DFT results

Task: estimate the optB88-vdW result for HfPtS4 (P2/m) (-1.5% uniaxial strain along [100]).
Answer: electron band mass 0.41 m0

Task: estimate the PBEsol result for InGaO3 (Cm, monoclinic) (uniaxial strain ε = +3% along [010]).
Answer: electron band mass 0.17 m0

Q: What does r2SCAN give for BaHfSi3O9 (P-6c2, hexagonal) ((0001) biaxial strain, ε_∥ = +1.6%, ε_⊥ = 0)?
A: The electron band mass is 0.65 m0.

Task: estimate the r2SCAN+rVV10 result for MgCo2O4 (Pmmn) (-3.6% biaxial strain in the (100) plane, other dimensions held).
Answer: electron band mass 1.19 m0

Q: What does mBJ give for AlPb2TaO6 (Pmm2, orthorhombic) (same cell size and shape as ScPb2TaO6) (remark: doubtful)?
A: The electron band mass is 0.86 m0.

Q: What does PBE give for rock-salt calcium telluride?
A: The electron band mass is 0.36 m0.

Q: What does rev-vdW-DF2 give for PdAs6H12O4 (C2/m, monoclinic) (remark: doubtful)?
A: The electron band mass is 1.80 m0.

Q: What does PBEsol give for Ga2B3N4As (Imm2)?
A: The electron band mass is 0.39 m0.

Task: estimate the LDA result for InScSe2 (I4/mcm, tetragonal) (remark: doubtful: the gap is so narrow that the bands may be inverted).
Answer: electron band mass 0.40 m0

Task: estimate the PBE result for LaYScAlO6 (R3) (+2.4% biaxial strain in the (10-10) plane, other dimensions held) (remark: doubtful).
Answer: electron band mass 4.42 m0

Task: estimate the PBE result for ordered Ge1.5Si1.5N4 (R3, rhombohedral).
Answer: electron band mass 0.38 m0

Q: What does WC give for 6H-silicon carbide (P63mc, hexagonal) (uniaxial strain ε = +1% along [11-20]) (remark: doubtful: the k-points may have missed a band edge, or a crossing of bands)?
A: The electron band mass is 0.49 m0.
In experiments on unstrained SiC (6H, P63mc), the electron mass is 0.61 m_e.

Q: What does LDA give for Ga4Al3As7 (Cm, monoclinic)?
A: The electron band mass is 0.07 m0.

Task: estimate the r2SCAN result for CaAl2SnO6 (R32).
Answer: electron band mass 0.35 m0

Q: What does r2SCAN give for strontium aluminum niobate (Sr2AlNbO6) (P4/mmm, tetragonal) (remark: doubtful)?
A: The electron band mass is 0.43 m0.

Task: estimate the r2SCAN result for Cd6TeS3Se2 (Cm, monoclinic) (-0.5% equibiaxial strain in (001)).
Answer: electron band mass 0.12 m0

Task: estimate the PBE result for Pb3CdS4 (R-3m, rhombohedral) (+1% equibiaxial strain in (0001)).
Answer: electron band mass 0.19 m0

Q: What does LDA give for Mg2GeSiN4 (Pc)?
A: The electron band mass is 0.31 m0.

Q: What does PBEsol give for sodium hydroxide (NaOH) (Pbcm, orthorhombic) (+1.5% equibiaxial strain in (010))?
A: The electron band mass is 0.43 m0.

Task: estimate the PBE result for LuScTa2O8 (P2, monoclinic) (remark: doubtful).
Answer: electron band mass 1.96 m0

Task: estimate the PBE result for LaYTa2O8 (P2, monoclinic) (uniaxial strain ε = -0.5% along [010]).
Answer: electron band mass 1.79 m0

Q: What does r2SCAN give for lanthanum copper oxysulfide (LaCuOS) (P4/nmm, tetragonal) (+1.5% equibiaxial strain in (110))?
A: The electron band mass is 0.36 m0.

Task: estimate the PBE+D3 result for HgP2 (P21/c, monoclinic) (remark: doubtful: the gap is so narrow that the bands may be inverted).
Answer: electron band mass 0.20 m0

Task: estimate the PBE result for PbSrSn2O6 (I-42m).
Answer: electron band mass 0.43 m0